{"compound": "MnFe2Ni3", "space_group": "P4/nmm, #129", "system": "(1 0 0) slab, 3.5 Å thick film", "method": "MEAM (force field)", "surface energy [J/m²]": 2.0}
{"compound": "LaPd5P", "space_group": "P4/mmm, #123", "system": "selenium dopant on a phosphorus site (Se_P), 1/4 substitution", "method": "HSE06", "substitution energy [eV]": 0.9}
{"compound": "1T-CoSe2", "system": "sheet, 2-layer", "method": "HSE06", "density of states within about 0.2 eV of the Fermi level [states/eV per atom]": 0.340}
{"compound": "Sr2Au", "space_group": "Pnnm, #58", "system": "neutral interstitial strontium (Sr_i), 24-site supercell", "method": "HSE12s", "density of states within about 0.4 eV of the Fermi level [states/eV per atom]": 0.658}
{"compound": "ordered FrNa0.75Li0.25Te", "space_group": "I-42m, #121", "method": "PBEsol", "calculated band gap [eV]": 1.7}
{"compound": "Sn5Te7", "space_group": "P-3m1, #164", "method": "MVS", "density of states within about 0.4 eV of the Fermi level [states/eV per atom]": 0.411}
{"compound": "TiV2C2", "space_group": "Immm", "system": "(010) surface, 8.0 Å film", "method": "PBEsol", "density of states within about 0.2 eV of the Fermi level [states/eV per atom]": 0.558}
{"compound": "NaCd4P3", "space_group": "R-3m, #166", "system": "(11-20) slab, 4.3 Å thick film", "method": "PBEsol+D3(BJ)", "ionization potential [eV]": 3.4}
{"compound": "TiNbV", "space_group": "P4/nmm", "system": "neutral Nb vacancy, 24-atom cell, from the pure elements", "method": "r²SCAN", "defect formation energy [eV]": 2.2}
{"compound": "Hf4VGa3", "space_group": "I4/mcm, #140", "method": "HSE06", "remark": "doubtful: it includes the strain energy of another functional's geometry", "energy of formation [eV per atom]": -0.4}
{"compound": "Rb2PdPtO4", "space_group": "Amm2", "method": "SevenNet-l3i5 (machine-learned potential)", "bulk modulus [GPa]": 25}
{"compound": "CoPt2Ni4", "system": "(100) film, film thickness ~8 Å, plane indexed on the ordered lattice, Fe replacing the outermost Pt atoms", "method": "PBEsol", "density of states within about 0.2 eV of the Fermi level [states/eV per atom]": 1.331, "spin polarisation near the Fermi level [%]": -68.28, "largest spin moment on one atom [μB]": 2.942}